Computed values

Q: What does HSE06 give for Mg on Si's site in 4H-SiC in P63mc (4H polytype, charge 0, spin 1, on the quasi-cubic site of Si, about Cs symmetry, nucleus: C with 4 Si at 1.88 to 1.90 Å, 2.89 Å from the atom with the most spin, mean of 2 alike)?
A: The principal ¹³C hyperfine coupling constant of smallest magnitude is 3.97 MHz, the intermediate-magnitude principal value of the ¹³C hyperfine tensor is 4.07 MHz, the principal ¹³C hyperfine coupling constant of largest magnitude is 13.6 MHz and the core polarisation term of the ¹³C isotropic HFCC is -3.41 MHz.

Q: What does HSE06 give for a complex of a H interstitial defect and the vacancy in cubic C (carbon) in Fd-3m (charge -1, spin 1, about C3v symmetry, nucleus: C with 4 C at 1.49 to 1.55 Å, 1.49 Å from the atom with the most spin, mean of 3 alike)?
A: The principal ¹³C hyperfine coupling constant of smallest magnitude is -8.76 MHz, the intermediate-magnitude principal value of the ¹³C hyperfine tensor is -10.5 MHz, the principal ¹³C hyperfine coupling constant of largest magnitude is -10.8 MHz and the core polarisation term of the ¹³C isotropic HFCC is 1.20 MHz.